Calculated properties

Calculations on the (11-20) surface of InAlPAs [P3m1] (4.1 Å film) with GLLB-SC yield a theoretical direct band gap of 3.581 eV.